monoclinic ZrO2 (P21/c), Si on Zr's site next to interstitial O, charge -2, on the O site with 3 Zr at 2.05 to 2.16 Å, atom: O with 3 Zr at 2.05 to 2.34 Å and 4 O at 2.44 to 2.65 Å, part of the defect | DFT (r2SCAN) | Bader charge of O (ground state): -1.28 e